formula & space group & method & theoretical bandgap [eV] \\
\hline
ordered In$_{0.25}$Ga$_{0.25}$Al$_{0.5}$ & Pm, no. 6 & r2SCAN & 0.00 \\